Simulation summary

When Sr2Zn2GeSi (P-6m2) is calculated with DFT (r2SCAN) (remark: metallic, and in good metals electrons carry most of the heat), the bulk-to-shear modulus ratio is 1.26, the speed of longitudinal sound waves is 4.85 km s⁻¹, the shear sound velocity is 3.01 km s⁻¹, the mean acoustic wave velocity is 3.32 km s⁻¹, the Debye characteristic temperature is 342 K and the minimum lattice thermal conductivity is 0.72 W/m-K. When PaNi2Rb3O6 (C2/m) is calculated with r2SCAN+U, the bulk-to-shear modulus ratio is 2.13, the speed of longitudinal sound waves is 4.86 km s⁻¹, the shear sound velocity is 2.61 km s⁻¹, the mean acoustic wave velocity is 2.91 km s⁻¹, the Debye characteristic temperature is 353 K and the minimum lattice thermal conductivity is 0.93 W/m-K. When Sr4OF6 (P42/nmc) is calculated with DFT (r2SCAN), the bulk-to-shear modulus ratio is 2.33, the speed of longitudinal sound waves is 5.17 km s⁻¹, the shear sound velocity is 2.70 km s⁻¹, the mean acoustic wave velocity is 3.02 km s⁻¹, the Debye characteristic temperature is 346 K and the minimum lattice thermal conductivity is 0.87 W/m-K. We ran DFT (r2SCAN) on InAg4Sr2Ge3 (P-4m2) (remark: metallic, and in good metals electrons carry most of the heat) and found that its bulk-to-shear modulus ratio is 2.55, its speed of longitudinal sound waves is 3.76 km s⁻¹, its shear sound velocity is 1.91 km s⁻¹, its mean acoustic wave velocity is 2.14 km s⁻¹, its Debye characteristic temperature is 225 K and its minimum lattice thermal conductivity is 0.53 W/m-K. When NbTaC (C2/m) is calculated with DFT (r2SCAN) (remark: metallic, and in good metals electrons carry most of the heat), the bulk-to-shear modulus ratio is 1.92, the speed of longitudinal sound waves is 6.15 km s⁻¹, the shear sound velocity is 3.41 km s⁻¹, the mean acoustic wave velocity is 3.80 km s⁻¹, the Debye characteristic temperature is 470 K and the minimum lattice thermal conductivity is 1.2 W/m-K. When Sc4RhPdGa2 (R-3m) is calculated with DFT (r2SCAN) (remark: metallic, and in good metals electrons carry most of the heat), the bulk-to-shear modulus ratio is 2.76, the speed of longitudinal sound waves is 5.15 km s⁻¹, the shear sound velocity is 2.55 km s⁻¹, the mean acoustic wave velocity is 2.86 km s⁻¹, the Debye characteristic temperature is 325 K and the minimum lattice thermal conductivity is 0.83 W/m-K. When Ag2KSbS3 (P-1) is calculated with DFT (r2SCAN), the bulk-to-shear modulus ratio is 2.50, the speed of longitudinal sound waves is 3.06 km s⁻¹, the shear sound velocity is 1.56 km s⁻¹, the mean acoustic wave velocity is 1.75 km s⁻¹, the Debye characteristic temperature is 178 K and the minimum lattice thermal conductivity is 0.40 W/m-K. When IrCoSr3O6 (C2/c) is calculated with r2SCAN+U, the bulk-to-shear modulus ratio is 2.21, the speed of longitudinal sound waves is 5.28 km s⁻¹, the shear sound velocity is 2.80 km s⁻¹, the mean acoustic wave velocity is 3.13 km s⁻¹, the Debye characteristic temperature is 391 K and the minimum lattice thermal conductivity is 1.1 W/m-K.